Simulation summary

triclinic Y3RhSi3 (space group P-1), neutral yttrium self-interstitial, 28-atom host supercell / r2SCAN meta-GGA (remark: doubtful: the result may have an error that comes from the set-up or the analysis) / largest atomic shift in the host crystal 2.491 angstrom
orthorhombic HfCrSi (space group Pnma), vanadium incorporated on the hafnium sublattice, 1/8 substitution / HISS / electronic density of states near the Fermi level (within about 0.4 eV) 0.307 states/eV per atom